Simulation summary

When CsCl-type rhodium aluminide is calculated with DFT (PBEsol), the electrical resistivity of a square nanowire 8 nm wide at room temperature (with SOC) is 34.9 uOhm cm.

When Hf3Ti2SnB8 in P-6m2 is calculated with DFT (PBEsol), the electrical resistivity of a square nanowire 8 nm wide at room temperature (with SOC) is 26.0 uOhm cm.

When HfZrOs2 in Fm-3m, #225 is calculated with DFT (PBEsol), the electrical resistivity of a square nanowire 8 nm wide at room temperature (with SOC) is 29.6 uOhm cm.

When Sc2TcCu in Fm-3m, #225 is calculated with DFT (PBEsol), the electrical resistivity of a square nanowire 8 nm wide at room temperature (with SOC) is 24.0 uOhm cm.

When platinum ditelluride in P-3m1, #164 is calculated with DFT (PBEsol), the electrical resistivity of a square nanowire 8 nm wide at room temperature (with SOC) is 41.0 uOhm cm.

When Po2Te in P-3m1 is calculated with DFT (PBEsol), the electrical resistivity of a square nanowire 8 nm wide at room temperature (with SOC) is 45.6 uOhm cm.

We ran DFT (PBEsol) on TiSiTe in P4/nmm, #129 and found that its electrical resistivity of a square nanowire 8 nm wide at room temperature (with SOC) is 84.3 uOhm cm.

When RbAg3Au2 in P6/mmm is calculated with DFT (PBEsol), the electrical resistivity of a square nanowire 8 nm wide at room temperature (with SOC) is 15.8 uOhm cm.

When WC-type ruthenium monoboride is calculated with DFT (PBEsol), the electrical resistivity of a square nanowire 8 nm wide at room temperature (with SOC) is 10.8 uOhm cm.